Q: What does r²SCAN+rVV10 on r²SCAN geometries give for one impact of a neutral 50 eV Ar atom on a-SiO2 with 2.1 OSiMe3 nm⁻² and 2.1 OH nm⁻² (normal impact, aimed 0.1 Å from the top Si atom, perpendicular distances of the path 1.55 Å to H 1.8 Å above the top and 1.67 Å to H 1.9 Å above the top, slab temperature 0 K, at the largest force on the projectile) (remark: not checked against measurements; one trajectory, not a mean; a learned potential made the glass)?
A: The potential energy change ΔE_pot from the resting slab and far-off projectile is 26.18 eV.

Task: estimate the r²SCAN+rVV10 on r²SCAN geometries result for one impact of a neutral 15 eV Ar atom on chlorinated m-HfO2(-111) with 2.3 terminal Cl and 6.9 bridging Cl per nm² (incident along the normal, aimed at a point 0.1 Å from the middle of the widest gap between the top atoms, trajectory axis 0.14 Å from O sitting 0.6 Å below the top and 1.89 Å from Hf sitting 0.1 Å below the top, slab temperature 0 K, at maximum force on the projectile) (remark: not checked against measurements; one trajectory, not a mean).
Answer: potential energy change ΔE_pot from the resting slab and far-off projectile 8.44 eV

Q: What does r2SCAN meta-GGA give for one impact of a neutral 25 eV Ar atom on Si(111), with one H on each top Si atom (incident along the normal, aimed at a point 0.1 Å from the highest Si atom, on a line that passes 0.10 Å from H 1.5 Å above the top and 0.10 Å from Si at the top, slab at 0 K, at the moment of the greatest force on the projectile) (remark: not checked against measurements; one trajectory, not a mean)?
A: The potential energy change ΔE_pot from the resting slab and far-off projectile is 7.47 eV.

Q: What does r2SCAN meta-GGA give for one impact of a neutral 25 eV He atom on bare (100) face of W (0 K slab, normal-incidence trajectory whose line lies 1.45 Å and 1.70 Å from two W atoms at the top, taken at the projectile's force maximum) (remark: not checked against measurements; one trajectory, not a mean)?
A: The potential energy change ΔE_pot from the resting slab and far-off projectile is 19.35 eV.